According to r2SCAN+D3(BJ), Hf₂ZrPt₂Se₁₀ in #8 has a volume of 24.2 Å³/atom.
At the LDA level, Cd2In2O5 in R3m (remark: doubtful: it includes the strain energy of another functional's geometry) shows a formation energy of -1.44 eV/atom.
According to HSE06, a neutral O interstitial in Al5AsSb4 in Imm2 (50-atom cell) has a calculated widest gap near the Fermi level of 1.230 eV and a calculated gap between filled and empty levels of 0.000 eV.
At the HSE06+D3(BJ) level, Nb2Pt2S7Br in Cm (far pair) (remark: doubtful: it includes the strain energy of another functional's geometry) shows an interaction energy of the pair (negative for attraction) of 1.071 eV.
According to LDA, a free-standing 2D crystal of ordered Sn₀.₈Ge₀.₂S₀.₈Se₁.₂ in #8 (N = 2 layers) has a mean electron effective mass of 0.33 m_e.
According to r2SCAN, SrRh₂Sn₂ in #129 has a formation energy of -0.68 eV/atom.
At the HSE12 level, HfCrP in Pnma shows a calculated band gap of 0.00 eV.
At the HSE06 level, Ge substituting for Si in Sc₃Zn₄Si₂ in #157 (substitution level 1/6) shows a density of states within about 0.4 eV of the Fermi level of 0.294 states/eV per atom.
According to PBEsol+U, LaCrF₆ in #225 (remark: without LO-TO splitting) has a highest zone-center phonon frequency of 628 cm-1.
According to r2SCAN+D3(BJ), a sheet of BiSb2GaTe6 in Cm (2 layers) has a calculated band gap of 0.55 eV.
At the TM level, Zn substituting for Cd in CdHg₂STe₂ in #8 (substitution level 1/6) (remark: doubtful: it includes the strain energy of another functional's geometry) shows a substitution energy of -0.09 eV.
According to PBEsol, Hf₅Zn (010) in #65 (d_slab = 6.5 Å) has a surface energy of 2.15 J/m2.
According to r2SCAN+SOC, the (101) surface of Ta2Sn in I4/mmm (9.8 Å film) has a density of states within about 0.2 eV of the Fermi level of 0.820 states/eV per atom.
According to r2SCAN+rVV10, a free-standing 2D crystal of HgPH₃ in #11 (N = 2 layers) (remark: doubtful: two programs disagree under rVV10) has a mean spacing of the layers of 5.826 Å.
At the PBEsol level, Cd substituting for Cu in AgCuF₆ in #148 (substitution level 1/4) shows a net spin moment of the cell of 0.992 μB and a largest spin moment on one atom of 0.348 μB.
According to M06-SX, Sb substituting for W in ordered W₀.₂₅Mo₀.₇₅Se₂ in #187 (substitution level 1/4) has a net spin moment of the cell of 1 μB and a largest spin moment on one atom of 0.255 μB.